First-principles data

1. BaMn2V2O8 (space group I41/acd), (101) surface: r²SCAN+U γ_surf 0.7 J/m2
2. MgBe8Cd7Ge16P32 (space group I-4), (121) surface: r²SCAN γ_surf 0.8 J/m2
3. HfPdCuIn (311) (space group F-43m): r²SCAN γ_surf 1.8 J/m2
4. Na2CrF4 (11-1) (space group P21/c): r²SCAN γ_surf 0.3 J/m2
5. AuZr15O32 (110) (space group I-42m): r²SCAN (remark: may be polar) γ_surf 1.4 J/m2
6. spinel MnRh2O4 (100): r²SCAN+U+rVV10 γ_surf 1.9 J/m2
7. CaNb4O8 (101) (space group Cm): r²SCAN+rVV10 γ_surf 1.1 J/m2
8. Ni4Ge3Si (10-3) (space group P21/m), spin polarization neglected: r²SCAN γ_surf 1.5 J/m2
9. CaHfO3 (space group I4/mcm), (112) surface: r²SCAN (remark: perhaps lowered by a distortion) γ_surf 1.3 J/m2
10. In23Se28 (space group Cm), (20-3) surface: r²SCAN+rVV10 γ_surf 0.4 J/m2
11. Y17Ir6AsO36 (120) (space group P1): r²SCAN (remark: may be polar) γ_surf 1.4 J/m2
12. Sr2GaN (001) (space group Pnma): r²SCAN γ_surf 0.7 J/m2